Calculated properties

gaseous MoHF4, name: tetrafluorohydridomolybdenum; ωB97X-D3(BJ); Hirshfeld atomic charge of Mo 0.96 e; Hirshfeld atomic charge of H -0.05 e; least positive Hirshfeld partial charge among the fluorine atoms -0.27 e; max. Hirshfeld charge on one F atom -0.18 e; Hirshfeld N_α − N_β for the Mo atom 0.81; Hirshfeld N_α − N_β for the H atom 0.00
gaseous Mo(CO)5⁻, doublet, anion of: pentacarbonylmolybdenum; ωB97X-D3(BJ); Hirshfeld atomic charge of Mo 0.10 e; lowest net charge of one carbonyl ligand from Hirshfeld population analysis -0.26 e; most positive Hirshfeld fragment charge of any coordinated CO -0.21 e; Hirshfeld N_α − N_β for the Mo atom 0.35; min. Hirshfeld spin on one CO ligand -0.04; maximum Hirshfeld spin on an individual carbonyl ligand 0.17
gaseous MoCl5(SH), name: pentachloro(sulfanyl)molybdenum; ωB97X-D3(BJ); Hirshfeld atomic charge of Mo 0.66 e; least positive Hirshfeld partial charge among the chlorine atoms -0.16 e; max. Hirshfeld charge on one Cl atom -0.12 e; net charge on the sulfhydryl group from Hirshfeld population analysis 0.00 e
gaseous MoBr(CO)4, name: bromotetracarbonylmolybdenum; ωB97X-D3(BJ); Hirshfeld atomic charge of Mo 0.34 e; Hirshfeld atomic charge of Br -0.25 e; lowest net charge of one carbonyl ligand from Hirshfeld population analysis -0.06 e; most positive Hirshfeld fragment charge of any coordinated CO 0.03 e; Hirshfeld N_α − N_β for the Mo atom 0.59; Hirshfeld N_α − N_β for the Br atom 0.08
gaseous MoCl(CO)2, name: dicarbonylchloromolybdenum; ωB97X-D3(BJ) (remark: a ground state's spin is unsure); Hirshfeld atomic charge of Mo 0.44 e; Hirshfeld atomic charge of Cl -0.29 e; sum of the C and O Hirshfeld charges in each carbonyl ligand -0.08 e; Hirshfeld N_α − N_β for the Mo atom 2.53; Hirshfeld N_α − N_β for the Cl atom 0.07; Hirshfeld spin population per carbonyl ligand 0.20
gaseous Mo(NtBu)2H2⁺, doublet, cation of: bis(tert-butylimido)dihydridomolybdenum; ωB97X-D3(BJ); Hirshfeld atomic charge of Mo 0.80 e; Hirshfeld charge on each tert-butylimido ligand 0.20 e; Hirshfeld charge of each terminal hydrogen attached directly to the central molybdenum -0.10 e; Hirshfeld N_α − N_β for the Mo atom -0.21; Hirshfeld spin population on each tert-butylimido ligand 0.61; Hirshfeld spin population ρ_spin of each single-atom H substituent on the central Mo 0
gaseous Mo(CO)2(PMe3)⁺, doublet, cation of: dicarbonyl(trimethylphosphine)molybdenum; ωB97X-D3(BJ); Hirshfeld atomic charge of Mo 0.59 e; sum of the C and O Hirshfeld charges in each carbonyl ligand -0.04 e; Hirshfeld charge on the trimethylphosphine ligand 0.49 e; Hirshfeld N_α − N_β for the Mo atom 0.80; Hirshfeld spin population per carbonyl ligand 0.07; Hirshfeld spin population of coordinated trimethylphosphine 0.07
gaseous Mo(EtCp)(CO)(NO)⁻, doublet, anion of: carbonyl(ethylcyclopentadienyl)(nitrosyl)molybdenum; ωB97X-D3(BJ); Hirshfeld atomic charge of Mo 0.27 e; sum of Hirshfeld atomic charges over the ethylcyclopentadienyl ligand -0.43 e; Hirshfeld partial charge on the carbonyl (CO) ligand -0.35 e; Hirshfeld charge on the nitrosyl ligand -0.50 e; Hirshfeld N_α − N_β for the Mo atom 0.95; Hirshfeld spin population on the ethylcyclopentadienyl ligand 0.14